We ran r2SCAN+rVV10//rev-vdW-DF2 on the surface reaction CH3CH(CH3)OH* → CH3CH(CH3)O* + H* over Ru(0001) at a chd coverage of 1.9 per nm² (1.59 nm² cell, chd: 1,3-cyclohexadiene) (remark: the same calculation in rev-vdW-DF2 missed its lab check on clean surfaces' barriers; the clean surface's cell may differ in width) and found that its ΔE_TS relative to the clean surface (gas-phase reference for both) is -0.07 eV.
We ran r2SCAN+rVV10 on a C atom (in C2H4O; bonded to 3 H and C) of reacted MeCHO (turned into C2H5O2 (with OH from the slab, on Ti)) on hydroxylated (001) surface of anatase TiO2 with 4.7 terminal OH groups per nm² (at a coverage of 0.78/nm²) (remark: the real surface's full reconstruction is left out; other products may be lower) and found that its C–H bond length is 1.09 angstrom, its d(C–C) is 1.51 angstrom and its height above the topmost non-hydrogen atom of the adsorbate-free surface is 2.4 angstrom.